Calculated properties

formula	symmetry	case	method	theoretical energy gap [eV]
BaCa2SeO6	R-3	+2% (0001) biaxial strain	r2SCAN	3.04
Cu3Te2	P-3m1	-	PBEsol+D3(BJ)	0.00